Computed values

PET-OMat-S (machine-learned potential) gives SiGe (Pm, no. 6) a volume per atom of 22 Å3/atom.
PBEsol predicts that 2H-copper aluminum dioxide (+2% biaxial strain in the (0001) plane) has an a of 2.906 Å, a cell length c of 11.21 Å, a ρ$_{calc}$ of 4.962 g/cm³, a mean NN distance of 1.871 Å, a minimum first-shell coordination distance d$_{min}$ of Cu of 1.852 Å and a longest Cu bond length in the first coordination shell of 1.852 Å. In the lab, unstrained CuAlO2 (delafossite, 2H, P63/mmc) shows a = 2.863, c = 11.314 Å. In the lab, unstrained CuAlO2 (rhombohedral, R-3m) shows a density of 5.104 g/cm³ (X-ray).